Calculated properties

[DFT (r2SCAN)] SrSi6N8 [Imm2]: avg. Bader vol. (Sr) = 18.6 Å^3, avg. Bader vol. (Si) = 4.4 Å^3, avg. Bader vol. (N) = 16.4 Å^3
[DFT (r2SCAN)] K2Mg(SO4)2·2H2O [P-1]: avg. Bader vol. (K) = 18.7 Å^3, avg. Bader vol. (Mg) = 4.7 Å^3, avg. Bader vol. (H) = 1.6 Å^3, avg. Bader vol. (S) = 3.5 Å^3, avg. Bader vol. (O) = 16.1 Å^3
[DFT (r2SCAN)] SrCaPtGa [Amm2]: avg. Bader vol. (Sr) = 21.3 Å^3, avg. Bader vol. (Ca) = 16.5 Å^3, avg. Bader vol. (Pt) = 39.0 Å^3, avg. Bader vol. (Ga) = 31.4 Å^3
[DFT (r2SCAN)] Pd8Al2Ge [C2/m]: avg. Bader vol. (Pd) = 17.4 Å^3, avg. Bader vol. (Al) = 5.7 Å^3, avg. Bader vol. (Ge) = 12.8 Å^3
[DFT (r2SCAN)] NaPdPu₂S₄ [Cmcm]: avg. Bader vol. (Na) = 10.5 Å^3, avg. Bader vol. (Pd) = 19.5 Å^3, avg. Bader vol. (Pu) = 19.6 Å^3, avg. Bader vol. (S) = 28.3 Å^3
[DFT (r2SCAN)] Cs₂Rb₃AtO₆ [C2/m]: avg. Bader vol. (Cs) = 34.0 Å^3, avg. Bader vol. (Rb) = 26.0 Å^3, avg. Bader vol. (At) = 11.8 Å^3, avg. Bader vol. (O) = 16.8 Å^3
[DFT (r2SCAN)] ZrSn₂ [P6₂22]: avg. Bader vol. (Zr) = 16.9 Å^3, avg. Bader vol. (Sn) = 25.7 Å^3
[DFT (r2SCAN)] Li₄Zn(PO₄)₂ [P2₁/c]: avg. Bader vol. (Li) = 3.1 Å^3, avg. Bader vol. (Zn) = 10.6 Å^3, avg. Bader vol. (P) = 2.8 Å^3, avg. Bader vol. (O) = 16.6 Å^3
[DFT (r2SCAN)] Pd5Pt2Cu4 [C2/m]: avg. Bader vol. (Pd) = 14.9 Å^3, avg. Bader vol. (Pt) = 17.0 Å^3, avg. Bader vol. (Cu) = 10.9 Å^3
[DFT (r2SCAN)] Y3NiRh2In3 [P-62m]: avg. Bader vol. (Y) = 15.5 Å^3, avg. Bader vol. (Ni) = 17.7 Å^3, avg. Bader vol. (Rh) = 26.3 Å^3, avg. Bader vol. (In) = 22.9 Å^3
[DFT (r2SCAN)] Hf4IrSi [P4/mcc]: avg. Bader vol. (Hf) = 17.4 Å^3, avg. Bader vol. (Ir) = 23.9 Å^3, avg. Bader vol. (Si) = 21.8 Å^3
[DFT (r2SCAN)] ScRhSi3 [Cmmm]: avg. Bader vol. (Sc) = 11.5 Å^3, avg. Bader vol. (Rh) = 22.2 Å^3, avg. Bader vol. (Si) = 16.2 Å^3
[DFT (r2SCAN)] Y3Pt7Cu2 [R-3m]: avg. Bader vol. (Y) = 15.0 Å^3, avg. Bader vol. (Pt) = 20.4 Å^3, avg. Bader vol. (Cu) = 12.4 Å^3
[r2SCAN+rVV10] C₂₈H₂₈MnN₆O₁₂ [P1̄]: avg. Bader vol. (N) = 13.8 Å^3, avg. Bader vol. (H) = 4.4 Å^3, avg. Bader vol. (Mn) = 10.6 Å^3, avg. Bader vol. (C) = 9.0 Å^3, avg. Bader vol. (O) = 17.7 Å^3
[DFT (r2SCAN)] TiAl2 [I41/amd]: avg. Bader vol. (Ti) = 12.4 Å^3, avg. Bader vol. (Al) = 17.3 Å^3
[r2SCAN+rVV10] C₂₀H₁₄ClFeNO₂ [P1̄]: avg. Bader vol. (N) = 11.9 Å^3, avg. Bader vol. (H) = 6.2 Å^3, avg. Bader vol. (Fe) = 10.4 Å^3, avg. Bader vol. (C) = 9.9 Å^3, avg. Bader vol. (O) = 18.2 Å^3, avg. Bader vol. (Cl) = 32.7 Å^3
[DFT (r2SCAN)] Nb₂Co₃Ge [P6₃/mmc]: avg. Bader vol. (Nb) = 14.6 Å^3, avg. Bader vol. (Co) = 12.4 Å^3, avg. Bader vol. (Ge) = 15.6 Å^3
[r2SCAN+rVV10] AuIn5Se8 [C2]: avg. Bader vol. (Au) = 27.2 Å^3, avg. Bader vol. (In) = 21.0 Å^3, avg. Bader vol. (Se) = 32.7 Å^3
[DFT (r2SCAN)] Sr₂Ag₂TeSF₂ [P4mm]: avg. Bader vol. (Ag) = 19.6 Å^3, avg. Bader vol. (Sr) = 17.6 Å^3, avg. Bader vol. (Te) = 36.7 Å^3, avg. Bader vol. (S) = 26.6 Å^3, avg. Bader vol. (F) = 14.3 Å^3
[DFT (r2SCAN)] Hf₂TiSi₂ [P4/mbm]: avg. Bader vol. (Hf) = 15.5 Å^3, avg. Bader vol. (Ti) = 12.7 Å^3, avg. Bader vol. (Si) = 21.1 Å^3
[DFT (r2SCAN)] TiAgAu₄ [Pmmm]: avg. Bader vol. (Ti) = 10.3 Å^3, avg. Bader vol. (Ag) = 15.6 Å^3, avg. Bader vol. (Au) = 19.4 Å^3
[r2SCAN+rVV10] Rb₃K₂TlI₆ [C2/m]: avg. Bader vol. (Rb) = 30.4 Å^3, avg. Bader vol. (K) = 23.2 Å^3, avg. Bader vol. (Tl) = 34.8 Å^3, avg. Bader vol. (I) = 61.7 Å^3
[r2SCAN+U+rVV10] KSrCrBr6 [P-31c]: avg. Bader vol. (K) = 21.9 Å^3, avg. Bader vol. (Sr) = 19.9 Å^3, avg. Bader vol. (Cr) = 10.3 Å^3, avg. Bader vol. (Br) = 40.7 Å^3
[r2SCAN+rVV10] AuTeI₃ [P1]: avg. Bader vol. (Au) = 28.8 Å^3, avg. Bader vol. (Te) = 30.1 Å^3, avg. Bader vol. (I) = 43.6 Å^3
[DFT (r2SCAN)] AgIn5Ga2 [Cmcm]: avg. Bader vol. (Ag) = 20.9 Å^3, avg. Bader vol. (In) = 25.4 Å^3, avg. Bader vol. (Ga) = 19.5 Å^3
[DFT (r2SCAN)] LaV2Al20 [Fd-3m]: avg. Bader vol. (La) = 21.2 Å^3, avg. Bader vol. (V) = 14.7 Å^3, avg. Bader vol. (Al) = 16.5 Å^3
[DFT (r2SCAN)] NdScGe [I4/mmm]: avg. Bader vol. (Nd) = 24.1 Å^3, avg. Bader vol. (Sc) = 16.0 Å^3, avg. Bader vol. (Ge) = 34.4 Å^3
[r2SCAN+rVV10] Ca₃Mg₂Sb₄ [C2/m]: avg. Bader vol. (Ca) = 15.5 Å^3, avg. Bader vol. (Mg) = 7.4 Å^3, avg. Bader vol. (Sb) = 49.3 Å^3
[DFT (r2SCAN)] Sr2Rh4Bi3 [Cmce]: avg. Bader vol. (Sr) = 18.4 Å^3, avg. Bader vol. (Rh) = 22.1 Å^3, avg. Bader vol. (Bi) = 25.0 Å^3
[DFT (r2SCAN)] chalcopyrite CuBS₂: avg. Bader vol. (Cu) = 12.5 Å^3, avg. Bader vol. (B) = 3.9 Å^3, avg. Bader vol. (S) = 19.9 Å^3
[DFT (r2SCAN)] SrSeO₄ (strontium selenate) [Cmcm]: avg. Bader vol. (Sr) = 17.1 Å^3, avg. Bader vol. (Se) = 8.2 Å^3, avg. Bader vol. (O) = 17.4 Å^3
[DFT (r2SCAN)] NiRh₆Ir [C2/m]: avg. Bader vol. (Ni) = 10.5 Å^3, avg. Bader vol. (Rh) = 13.7 Å^3, avg. Bader vol. (Ir) = 15.1 Å^3